Calculated properties

AlIn4As3Sb2 (R3m) by MACE-MPA-0 (machine-learned potential) -> shear modulus (VRH average) 19.18 GPa, polycrystalline Young's modulus (Hill) 50.61 GPa, single-crystal elastic constant C11 77.39 GPa, single-crystal elastic constant C12 33.69 GPa, single-crystal elastic constant C13 28.45 GPa, single-crystal elastic constant C33 84.79 GPa
Cu4ZrHfSc6 (I4/mmm) by PET-OMat-S (machine-learned potential) -> polycrystalline shear wave velocity 2.565 km s⁻¹, θD from the mean sound velocity 318.3 K
InAgPdMg (F-43m) by MACE-MPA-0 (machine-learned potential) -> incompressibility 84 GPa
Rh2YB2C (Fmmm) by PBEsol+DMFT -> largest paramagnetic-state d-shell local moment at long times 0.057 μB, largest unscreened (instantaneous) d-shell local moment 1.226 μB, quasiparticle mass enhancement 1.059